DFT results

formula	symmetry	functional	remark	result	measured
CsCl-type MnRh	-	r2SCAN+rVV10	the magnetic order is undecided	max. atomic moment 3.68 μB; magnetization 1.77 T; absolute value of the spin polarization at E_F 69 %; energetic preference for ferromagnetism over the lowest-lying alternative ordering 5 meV per magnetic atom	MnRh (tetragonal CuAu (L1_0) type, P4/mmm): ordered moment 2.3 μB (for Mn, 77 K, neutron diffraction)
NiCr2GeO6	R3	r2SCAN+U	-	calculated density 5.73 g/cm^3; formation energy ΔE_cp relative to the most competing phases 32 meV/atom	-